| Formula | Space group | Functional | Remark | Energy of formation [eV per atom] |
|---|---|---|---|---|
| Cu3AgCd2Ge2S4Se4 | C2 | HSE06 hybrid DFT | - | -0.47 |
| MoWS3 | Pm | LAK | doubtful: it includes the strain energy of another functional's geometry | -0.69 |
| Fe2Ir3Zn | P4/mmm | HSE06 hybrid DFT | doubtful: it includes the strain energy of another functional's geometry | -0.12 |
| Mn3Ir3Co3Pb2Si | Imm2 | MACE-MPA-0 (machine-learned potential) | doubtful: it relaxed to a cell whose proportions differ from the given one's by over 8% | 0.00 |
| Ca2ZrO4 | Pbam | r2SCAN meta-GGA | - | -3.50 |
| LaRu2SiAs | I4mm | PET-OMAD-S (machine-learned potential) | - | -0.85 |
| NaLi3H4Se4 | P2 | HSE06 hybrid DFT | - | -0.71 |
| Nb2W3Si3C8 | P3m1 | HSE06 hybrid DFT | - | 0.30 |